DFT results

Crystal, Method, Remark, Splitting to the next level [meV]
GaP containing 5×10¹⁶ magnesium atoms/cm³ at a strain of +0.28%, effective-mass theory with HSE06 parameters and dopant level, the next with an even envelope, 15.8